Computed values

Within PET-OMat-S (machine-learned potential), the (100) surface of InGaAlSb3 [Imm2] (8.9 Å film) is found to have a surface energy of 0.43 J/m2. Within DFT-PBEsol, a (010) slab of indium(I) iodide (InI) [Cmcm, no. 63] (6.2 Å thick) is found to have a surface energy of 0.14 J/m2. Within DFT-PBEsol, the (010) surface of CoCuSi2 [Pmc21] (11.3 Å film) is found to have a surface energy of 1.86 J/m2. Within DFT-PBE, a (11-20) slab of ordered In0.5Al0.5Bi [R-3m, no. 166] (8.5 Å thick) is found to have a surface energy of 0.34 J/m2. A (11-20) slab of SrSnSe2 [R-3m, no. 166] (8.8 Å thick) was studied in DFT-PBEsol (remark: doubtful: it includes the strain energy of another functional's geometry), where its surface energy equals 0.46 J/m2. A (010) slab of ordered SrHf0.5Zr0.5N2 [C2/m, no. 12] (8.3 Å thick) was studied in DFT-PBEsol, where its surface energy equals 1.72 J/m2. A (11-20) slab of Sn3SeTe2 [P-3m1, no. 164] (6.7 Å thick) was studied in DFT-PBE, where its surface energy equals 0.40 J/m2. A (0001) slab of hexagonal close-packed rhodium (4.4 Å thick) was studied in DFT-PBE, where its surface energy equals 1.93 J/m2. A (10-10) slab of Sc2InN3 [P-3m1, no. 164] (11.2 Å thick) was studied in MACE-MPA-0 (machine-learned potential), where its surface energy equals 2.28 J/m2. A (010) slab of lead telluride (PbTe) [P6_3/mmc, no. 194] (7.7 Å thick) was studied in revTPSS (remark: doubtful: it includes the strain energy of another functional's geometry), where its surface energy equals 0.24 J/m2. A (100) slab of Ga2AlAsSb2 [Imm2, no. 44] (8.6 Å thick) was studied in DFT-PBE, where its surface energy equals 0.50 J/m2. A (110) slab of B2 ruthenium monosilicide (8.3 Å thick) was studied in MACE-MPA-0 (machine-learned potential), where its surface energy equals 1.73 J/m2.